We ran r2SCAN+rVV10 with HSE06 band edges on the molybdenum interstitial in Al₂AsSb (P4̄m2) (an ordered alloy, with the pure elements as reservoirs) (remark: a lower state may be missing; not checked against measurements) and found that its formation energy with the Fermi level at midgap is 2.36 eV and its lowest-formation-energy charge state at midgap is 1 e.